Crystal  Space group  Case  Functional  Remark  Result  expt.
Ba₃Pb₂S₇  P2₁/c  -  r²SCAN+rVV10  -  K0 33 GPa  -
ZrP₂O₇  Pa3̄  -  r2SCAN  -  E_form -2.84 eV per atom  -
Mg₁₇HgAl₁₁  Cm  -  r2SCAN  -  shear modulus 26 GPa; Young's modulus 68 GPa  -
CaTlBi₂ (201) surface  P4/mmm  -  r²SCAN+rVV10  -  surface energy per unit area 0.57 J m⁻²  -
Ag2GaAlO4  P-3m1  -  r²SCAN, averaged at 300 K, over all directions  -  direction-averaged hole mass 2.13 m_e  -
HoMoB₄  Pbam  -  r²SCAN+rVV10  -  shear modulus 205 GPa; Young's modulus 474 GPa  -
BaPtAl₆  P4/mmm  neutral vacancy on the barium sublattice  r2SCAN  -  M_tot(with vacancy) − M_tot(pristine) 0.00 Bohr magnetons  -
Bi₅In₂O₁₂  C2/m  -  r2SCAN  the magnetic order is undecided  maximum local magnetic moment 0.15 Bohr magnetons; volume magnetization μ0M 0.04 T; abs(P(EF)) 56 %; min(E_non-FM) − EFM 0.0 meV per magnetic atom  -
Sc₃InS (101) surface  Pnma  -  r²SCAN+rVV10  -  workfunction 3.42 eV  -
Zr₂H₃ (111) surface  P4₂/mcm  -  RPBE  -  H adsorption energy (RPBE) -1.37 eV; RPBE adsorption energy of OH -2.266 eV; difference in adsorption energy (H minus OH) calculated with the RPBE functional 0.90 eV  -
LiBaSb  P63/mmc  -  r²SCAN+rVV10  -  K0 34 GPa  -
Ca₂Pd₃Al  R3̄m  -  r²SCAN+rVV10  -  Wulff shape elongation 1; degree of flatness of the equilibrium particle shape 1.02; largest {hkl} Wulff area fraction 20 %; Wulff-averaged surface energy 1.306 J m⁻²; energy of formation for a particle 5 nanometres in size -0.616 eV per atom; particle sphericity from the Wulff construction 0.97  -
LiNbO3-type MgSnO₃  -  -  HSE06  -  theoretical band gap 4.23 eV  MgSnO3 (phase not stated): optical gap 3.38 eV (film, direct allowed, spray-deposited from 1:1 Mg:Sn solution, annealed at 500 C, Tauc plot)
MgMo2O4  I-4m2  -  r2SCAN  -  mean atomic volume 10.7 Å^3/atom  -
TaMn₃Ni₁₂  P4/mmm  -  r2SCAN  -  E_form -0.23 eV per atom  -
YS₂  C2/m  -  r2SCAN  -  E_form -2.00 eV per atom  -
Ga₁₂Si₃₆C₃₆PN₁₁  Cm  -  HSE06  -  theoretical band gap 3.44 eV  -
LaGeBi (021) surface  Cmcm  -  r²SCAN+rVV10  -  workfunction 4.27 eV  -
CoNi₃Ge₄  Pm  -  PBEsol  -  mean atomic volume 13.0 Å^3/atom  -
LuGaO₃ (112̄0) surface  P6₃cm  -  band alignment in G0W0 (on r²SCAN's bands)  -  G0W0 ionization potential of the most stable surface 7.90 eV; electron affinity χ at the G_0W_0 level 2.65 eV  -
Pr3MgIn2  P-3m1  -  r2SCAN  -  shear modulus 24 GPa; Young's modulus 62 GPa  -
Y₅Si₄  P4₁2₁2  -  r2SCAN  the magnetic order is undecided  maximum local magnetic moment 0.12 Bohr magnetons; volume magnetization μ0M 0.06 T; abs(P(EF)) 1 %; min(E_non-FM) − EFM 0.0 meV per magnetic atom  -
monoclinic V₂O₃  -  -  r²SCAN+U+rVV10  -  density 4.94 g/cc; signed distance to the hull of all other phases (positive above) -52 meV/atom  V2O3 (R-3c): density 4.87 g/cm³ (293 K)
TaSbO₄  Pnna  -  r2SCAN  -  K0 101 GPa  -